r2SCAN+rVV10 predicts that the reaction O-SiH2(SiH3)* + H2O → O-SiH2(OH)* + SiH4 (co-reactant's ligand exchange; following O-H* + Si3H8 → O-SiH2(SiH3)* + SiH4; the grafted Si is bonded to one O of the surface) on α-cristobalite SiO2(101) at a hydroxyl coverage of 4.9 nm⁻² (one OH per silanol Si) (in-plane supercell area of 1.63 nm²) has a highest occupied level of the slab relative to the vacuum level before the reaction of -7.14 eV, a lowest unoccupied orbital energy of the unreacted slab on the vacuum scale of -1.45 eV and a Δμz per cell at the TS relative to the surface before reaction (z along the outward normal) of -0.26 e Å.
r2SCAN+rVV10 predicts that the reaction N-H* + SiBr4 → N-SiBr3* + HBr (first ligand exchange) on NH2/NH-terminated β-Si3N4(0001) (6.0 and 6.0 nm⁻², respectively) (in-plane supercell area of 1.50 nm²) has a highest occupied level of the slab relative to the vacuum level before the reaction of -4.24 eV, a lowest unoccupied orbital energy of the unreacted slab on the vacuum scale of -0.54 eV, an E_HOMO (slab, vs. vacuum, after reaction, any gas product removed) of -4.88 eV and a lowest unoccupied energy level of the product slab with respect to vacuum, without any gaseous by-product of -1.62 eV.